Simulation summary

DFT-HSE06 gives InGaNSb in Pm a calculated band-gap energy of 0.0 eV.